Computed values

r2SCAN+rVV10 run on amorphous HfO2 with 6.7 OH per nm², carrying the product of O-H* + MoO2Br2 → O-MoO2Br* + HBr, reaction MoO2Br* + H2 → MoHOBr(OH)*, 1.19 nm² cell (remark: one patch of a glass that a learned potential made) finished: Bader charge of the reacting Mo atom at the transition state = 2.58 e, Bader charge of the reacting O atom at the transition state = -1.09 e